Computed values

rhombohedral Ba$_2$PrSbO$_6$ in R$\bar{3}$, neutral vacant Pr site, supercell size: 40 atoms / DFT (PBEsol) / total spin magnetic moment of the cell 3 Bohr magnetons / max. atomic spin moment m$_s$ 1.075 Bohr magnetons
hexagonal V$_4$N$_2$PAs in P$\bar{6}$m2, (11$\bar{2}$0) facet, 6.0 Å thick film / DFT (PBEsol) / computed energy band gap 0.00 eV
monoclinic WAl$_4$ in Cm, In at the W position (11-fold site), 1 out of 9 / AM05 / DOS near E$_F$ (about ±0.4 eV) 0.273 states/eV per atom
scheelite-type CaMoO$_4$, Ta at the Mo position, 1 out of 8 / r2SCAN meta-GGA / substitution energy E$_{sub}$ 0.00 eV
orthorhombic YbCoO$_3$ in Pnma, (001) facet, 10.0 Å thick film / r2SCAN meta-GGA (remark: 4f levels left out) / computed energy band gap 0.81 eV
Ti6GaC in R-3, N substituting for C, 1 in 4 / PET-OMat-S (machine-learned potential) / substitution energy E$_{sub}$ -2.11 eV
cubic PtPdNi$_4$ in F$\bar{4}$3m, neutral H interstitial defect, 24-atom cell, μ$_i$ = μ$_i$(pure element) / r2SCAN+rVV10 (remark: doubtful: it includes the strain energy of another functional's geometry) / defect formation energy 0.19 eV
Ca2Pd2Ga in C2/c, (010) surface, 11.3 Å film / r2SCAN meta-GGA / surface energy 1.08 J/m²